Crystal  Space group  Method  Remark  Result
BaSnF4  P4/nmm  r²SCAN+rVV10  -  volume 16.7 Å³ per atom
tetragonal KBr2Cl  P4/mmm, #123  r²SCAN+rVV10 with independent particles and HSE06's gap, where absorption reaches 1 per μm  by direct transitions alone, 0.77 eV above the indirect gap  photon energy at which absorption reaches 1 per μm 3.53 eV
cubic Nb3LuH8  Pm-3m, #221  isotropic Eliashberg theory in PBEsol  -  superconducting temperature by isotropic Eliashberg theory 0.5 K
cubic Bi2Ni  Fm-3m, #225  r²SCAN+rVV10  -  volume 23.8 Å³ per atom